DFT (PBEsol) gives lanthanum arsenide in P6$_3$/mmc (started as wurtzite) a bulk modulus K of 58 GPa. In experiments on LaAs (Fm-3m), the bulk modulus is 92 GPa.
r²SCAN+rVV10 gives Sc3B5Sb8 in P3m1 an electronic density of states near the Fermi level (within about 0.4 eV) of 0.513 states/eV per atom.